First-principles data

compound & space group & method & result \\
\hline
HgSi6O12 & R-3 & r²SCAN & density 2.93 g/cm³; energy above competing phases 28 meV/atom; cohesive energy 6.13 eV/atom \\
Ag$_{3}$TaTe$_{4}$ & P$\bar{4}$3m, No. 215 & r2SCAN+rVV10 & density 6.57 g/cm³; energy above competing phases 0 meV/atom; cohesive energy 3.70 eV/atom \\
CaGa$_{2}$GeO$_{6}$ & P2$_{1}$/c, No. 14 & r²SCAN & density 4.99 g/cm³; energy above competing phases 35 meV/atom; cohesive energy 5.18 eV/atom \\
Br$_{2}$Cl$_{2}$GeRb$_{2}$ & I4/mmm, No. 139 & r2SCAN+rVV10 & density 3.29 g/cm³; energy above competing phases 60 meV/atom; cohesive energy 3.15 eV/atom \\
Li2ZrP2 & P-3m1 & r2SCAN+rVV10 & density 3.28 g/cm³; energy above competing phases -15 meV/atom; cohesive energy 4.35 eV/atom \\
LuHSe2 & Cmc21 & r2SCAN+D3 & density 5.64 g/cm³; energy above competing phases 33 meV/atom \\
Ga$_{12}$P$_{10}$SSe$_{2}$ & P2$_{1}$, No. 4 & r²SCAN & density 4.22 g/cm³; energy above competing phases 3 meV/atom; cohesive energy 3.60 eV/atom \\
CdIn$_{3}$Sb$_{4}$ & P$\bar{4}$3m, No. 215 & PBEsol & density 5.74 g/cm³; states at Fermi level 0.38 per eV per atom \\
K2CaCdP2 & Ibam & r²SCAN & density 2.85 g/cm³; energy above competing phases -8 meV/atom; cohesive energy 2.68 eV/atom \\
BaNaP & P$\bar{6}$2m, No. 189 & r²SCAN & density 3.72 g/cm³; energy above competing phases -72 meV/atom; cohesive energy 3.15 eV/atom \\
TlNbCl6 & R-3 & r2SCAN+rVV10 & density 4.08 g/cm³; energy above competing phases 10 meV/atom; cohesive energy 3.65 eV/atom \\
InS$_{2}$Y & R$\bar{3}$m, No. 166 & r2SCAN+rVV10 & density 4.39 g/cm³; energy above competing phases 65 meV/atom; cohesive energy 4.91 eV/atom \\
AcNaSb$_{2}$Se & P2$_{1}$/m, No. 11 & r2SCAN+rVV10 & density 6.74 g/cm³; energy above competing phases 17 meV/atom; cohesive energy 3.88 eV/atom; states at Fermi level 0.11 per eV per atom \\
CaSiSr & P4/nmm, No. 129 & r²SCAN & density 2.56 g/cm³; energy above competing phases 60 meV/atom; cohesive energy 3.34 eV/atom \\
Ba$_{3}$Cl$_{10}$Pb$_{2}$ & Pnma, No. 62 & r2SCAN+rVV10 & density 4.72 g/cm³; energy above competing phases 7 meV/atom; cohesive energy 4.13 eV/atom \\
Cs$_{2}$CuPSe$_{4}$ & C2, No. 5 & r2SCAN+rVV10 & density 4.46 g/cm³; energy above competing phases 38 meV/atom; cohesive energy 3.28 eV/atom \\